Be at the Σ5 (310)/[001] symmetric tilt GB in body-centred cubic Mo, one solute atom per 0.78 nm²
functional: RPBE
remark: the same calculation in r2SCAN missed its lab check
E_seg,min (from a bulk Mo substitutional site, negative if bound): -1.06 eV